Simulation summary

When inverse Heusler Fe2CoSi (biaxial ε∥ = +3%, (001) plane) is calculated with DFT (r2SCAN), the average in-plane normal stress (+ tensile, − compressive) is 7.160 GPa.
We ran DFT-PBEsol on ordered InTa0.5Nb0.5O4 (P2) (+2.4% biaxial strain parallel to (010), zero out-of-plane strain) and found that its average in-plane normal stress (+ tensile, − compressive) is 9.095 GPa.
When CrAu3 (Pm-3m) (-1% biaxial strain in the (001) plane) is calculated with DFT (r2SCAN), the average in-plane normal stress (+ tensile, − compressive) is -1.110 GPa.
We ran DFT (r2SCAN) on Hf5RhRu4 (P4/mmm) (biaxial ε∥ = +1%, (001) plane) and found that its average in-plane normal stress (+ tensile, − compressive) is 4.279 GPa.